Calculated properties

compound; symmetry; theory; remark; alloy formation enthalpy from the I4/mmm parent compounds EuGa4 and EuAl4 [meV atom⁻¹]
EuAl2Ga2; I4/mmm; PET-OMat-S (machine-learned potential); doubtful: the cell and its end members may not have kept one structure; -53.52